Simulation summary

Q: What does vdW-DF2 give for adsorbed WF6 on clean TiC(100) (coverage 0.82 per nm², reacted: split into WF5 (on C and Ti) and F (on Ti), 1 W-F bond opened) (remark: the same calculation in r2SCAN+rVV10 missed its lab check; other products may be lower)?
A: The reactive adsorption energy from the gas (negative if exothermic) is -2.77 eV.

Q: What does r²SCAN+rVV10 give for RuO4 on Si(100)(2×1) with a single NH2 and a single H on each dimer, the NH2 groups aligned on one side of the row (coverage 0.85 per nm², reacted: split into RuO (on Si) and 3 × O (on Si), 3 Ru-O bonds opened) (remark: not checked against measurements; other products may be lower)?
A: The reactive adsorption energy from the gas (negative if exothermic) is -8.19 eV.

Task: estimate the vdW-DF2 result for F2(ads) on clean Pd(111) (coverage 0.95 per nm², reacted: split into 2 × F (on Pd), 1 F-F bond opened) (remark: the same calculation in r2SCAN+rVV10 missed its lab check).
Answer: reactive adsorption energy from the gas (negative if exothermic) -4.56 eV

Task: estimate the HSE06-D3//r²SCAN+rVV10 result for atomic N adsorbed on GaN(0001), with three Cl for every four top Ga atoms (coverage 0.95 per nm², reacted: NCl (with Cl from the surface, on Ga)) (remark: not checked against measurements; the slab has an unscreened polarization field; other products may be lower).
Answer: reactive adsorption energy from the gas (negative if exothermic) -1.72 eV

Q: What does rev-vdW-DF2//r²SCAN+rVV10 give for clean monoclinic ZrO2(001) substrate after HBr adsorption (coverage 0.93 per nm², reacted: split into Br (on Zr) and H (on O), 1 Br-H bond opened) (remark: not checked against measurements; the surface is metastable, as it has a lower form)?
A: The reactive adsorption energy from the gas (negative if exothermic) is -2.59 eV.

Q: What does ωB97M-V//r²SCAN+rVV10 give for AlEt3 adsorbed on hydroxylated wurtzite ZnO(0001), with 5.6 bridging OH per nm² (coverage 0.92 per nm², reacted: split into AlC4H10 (on O) and C2H5 (on Zn), 1 Al-C bond opened) (remark: not checked against measurements; the slab has an unscreened polarization field; counts from the monomer, though the vapour can be largely dimers; other products may be lower)?
A: The reactive adsorption energy from the gas (negative if exothermic) is -3.52 eV.

Task: estimate the r²SCAN+rVV10 result for SiMe3Cl adsorbed on bare tetragonal SrTiO3(001), TiO2-ended (coverage 0.83 per nm², reacted: split into SiC3H9 (on O and Ti) and Cl (on Ti), 1 Si-Cl bond opened) (remark: not checked against measurements; the real surface's reconstruction is left out; other products may be lower).
Answer: reactive adsorption energy from the gas (negative if exothermic) -2.08 eV

Task: estimate the rev-vdW-DF2//r²SCAN+rVV10 result for CF2 on fluorine-treated anatase TiO2(001), terminal F density 4.7 nm⁻² (coverage 0.78 per nm², reacted: split into CF (on O and Ti) and F (on Ti), 1 C-F bond opened) (remark: not checked against measurements; the real surface's reconstruction is left out; other products may be lower).
Answer: reactive adsorption energy from the gas (negative if exothermic) -1.89 eV